Simulation summary

| Compound | Symmetry | Functional | Remark | Result | measured |
|---|---|---|---|---|---|
| RbF(100) deposited on tetragonal BaTiO3(100) | - | r2SCAN+rVV10 with HSE06 band edges | - | valence offset (film less substrate) -2.60 eV; conduction offset (film less substrate) 1.86 eV | - |
| monoclinic Cd9O2S7 | P2_1 | HSE06 | - | computed least direct gap 1.81 eV; computed band gap with spin-orbit coupling 1.80 eV | - |
| RbErO2(10-14) deposited on PbCl2(001) | - | r2SCAN+rVV10 with HSE06 band edges | 4f levels left out | valence offset (film less substrate) 0.974 eV; conduction offset (film less substrate) 1.80 eV | - |
| P21/c Bi2O3(010) on C2/c Nb2O5(100) | - | r2SCAN+rVV10 with HSE06 band edges | - | valence offset (film less substrate) 0.977 eV; conduction offset (film less substrate) -0.0692 eV | - |
| P6/mmm ZrB2(0001) on P63/mmc Hf(0001) | - | r2SCAN+rVV10 | - | work of separation 8.60 J/m²; shortest distance across 2.50 Å; contact potential 1.55 eV | - |
| Fm-3m Pt(111) on F-43m CuI(110) | - | r2SCAN+rVV10 | this method failed a lab check: work of separation | work of separation 1.30 J/m² | - |
| rhombohedral SiO2(0001) | R-3m | r²SCAN | - | ionization energy 8.4 eV | SiO2 (amorphous): ionisation energy 9.4 eV |
| BaB2Se6(001) deposited on La2TiO5(001) | - | r2SCAN+rVV10 with HSE06 band edges | - | valence offset (film less substrate) 1.30 eV; conduction offset (film less substrate) -1.20 eV | - |
| BeP2(110) deposited on CuInTe2(110) | - | r2SCAN+rVV10 with HSE06 band edges | - | valence offset (film less substrate) -0.247 eV; conduction offset (film less substrate) 0.470 eV | - |
| tetragonal HfRu2PdIn2 | P4/mmm | r²SCAN | - | density 11.76 g/cm³; energy above competing phases 17 meV/atom; cohesive energy 5.18 eV/atom; states at Fermi level 0.24 per eV per atom | - |
| LaCrO3(110) deposited on WSe2(0001) | - | r2SCAN+rVV10 with HSE06 band edges | - | valence offset (film less substrate) -0.865 eV; conduction offset (film less substrate) 2.13 eV | - |
| PbF2(111)/GaAs(111)A interface, coincidence cell 3 | - | r2SCAN+rVV10 | - | work of separation 0.658 J/m²; shortest distance across 2.12 Å; interface dipole -0.568 eV | - |
| Ga on Ge(001) | - | r2SCAN with HSE06 band edges | this method failed a lab check: a barrier's change between two nitrides or other such compounds on Si or Ge | electron barrier 0.707 eV; hole barrier -0.0541 eV | - |
| SrHfO3(010)/CaZrO3(010) interface | - | r2SCAN+rVV10 | - | work of separation 3.09 J/m²; shortest distance across 2.07 Å; interface dipole 1.37 eV | - |
| NiSi deposited on InGaAs2(110) | - | r²SCAN | - | interface energy 1.08 J/m² | - |
| ilmenite-structured MgTiO3(10−14)/W(110) interface | - | r2SCAN+rVV10 | - | spacing 1.38 Å | - |